Computed values

beta-Ta₂H by r²SCAN -> electrons per atom (filled shells, Ta 5d) 4.0, band centre from the Fermi level (filled shells, Ta 5d) -1.96 eV, electrons per atom (filled shells, H 1s) 1.1, band centre from the Fermi level (filled shells, H 1s) -7.21 eV
tetragonal Ge1 La2 O8 W1 (I-4) by r²SCAN -> electrons per atom (filled shells, La 5d) 1.1, band centre from the valence band top (filled shells, La 5d) -2.89 eV, electrons per atom (filled shells, La 4f) 0.2, band centre from the valence band top (filled shells, La 4f) -1.87 eV, electrons per atom (filled shells, Ge 4s) 0.6, band centre from the valence band top (filled shells, Ge 4s) -6.01 eV
hexagonal Ir3 Y7 (P6₃mc) by r²SCAN -> electrons per atom (filled shells, Y 4d) 2.0, band centre from the Fermi level (filled shells, Y 4d) -2.07 eV, electrons per atom (filled shells, Ir 5d) 8.2, band centre from the Fermi level (filled shells, Ir 5d) -2.79 eV
tetragonal Cs1 Po2 Tl1 (I4/mcm) by r2SCAN+rVV10 -> electrons per atom (filled shells, Po 6p) 4.5, band centre from the valence band top (filled shells, Po 6p) -1.29 eV